Simulation summary

Task: estimate the HSE06 on r²SCAN geometries result for a Ga atom (with a share of the trapped electrons; neighbours O at 1.89, 1.94 and 1.95 Å; nearest metal In at 2.62 Å; 2.57 Å from the defect) at interstitial H (charge -1; as a hydroxyl; nearest metals In at 2.5 Å, Ga at 2.6 Å, Ga at 2.6 Å, In at 3.0 Å and Ga at 3.2 Å) in amorphous indium gallium oxide with an atomic In:Ga ratio of 1:5 (remark: such values missed their lab check; a learned potential made the glass; metals trap two of the electrons, and in HSE06 such forms are almost never as stable as charge +1).
Answer: C_Q (e²qQ/h) of ⁷¹Ga -17.8 MHz and asymmetry ηQ of the quadrupole coupling tensor 0.51

Q: What does r²SCAN give for a Ga atom (neighbours O at 1.81, 1.81, 1.82 and 2.00 Å; nearest metal Ga at 2.76 Å; 2.07 Å from the defect) at an O vacancy (charge +2; the missing O was bonded to 2 Ga and 1 Zn; nearest metals Ga at 2.1 Å, Zn at 2.1 Å, Ga at 2.5 Å, Zn at 2.8 Å and Ga at 3.1 Å) in amorphous Ga-Zn oxide (Ga:Zn = 2:1) (remark: such values missed their lab check; a learned potential made the glass; includes a lasting rearrangement of the glass)?
A: The C_Q (e²qQ/h) of ⁷¹Ga is 40.8 MHz and the asymmetry ηQ of the quadrupole coupling tensor is 0.39.

Task: estimate the HSE06 on r²SCAN geometries result for a Ga atom (bonded to 4 O at 1.81 to 1.88 Å) (the 4th highest in coupling of 4 such) in amorphous gallium zinc oxide with an atomic Ga:Zn ratio of 5:1 (pristine structure from quench run 6) (remark: such values missed their lab check; a learned potential made the glass).
Answer: C_Q (e²qQ/h) of ⁷¹Ga -12.9 MHz